{"compound": "H-covered Si(001)-2×1, strained by +3.0% in its plane", "system": "reaction Ge2H6(g) + H* → GeH3* + GeH4(g) (exchange with a surface group; the molecule's Ge atom gives one of its own H atoms to the leaving group, and takes the surface's) at a surface Si atom, 2.51 nm² cell", "method": "transition-state theory on HSE06-D3(BJ)//r2SCAN+rVV10", "remark": "not checked against measurements", "lg(r/s⁻¹) per free surface site, gas → TS, 1 Torr, 400 °C": -5.8, "lg(r/s⁻¹) per free surface site, gas → TS, 1 Torr, 600 °C": -3.6, "lg(r/s⁻¹) per free surface site, gas → TS, 1 Torr, 800 °C": -2.3, "lg(r/s⁻¹) per free surface site, gas → TS, 1 Torr, 1000 °C": -1.3, "log10 of the rate coefficient in s⁻¹ for crossing the barrier out of the adsorbed state at 400 °C": 1.2, "log10 of the rate coefficient in s⁻¹ for crossing the barrier out of the adsorbed state at 600 °C": 4.1}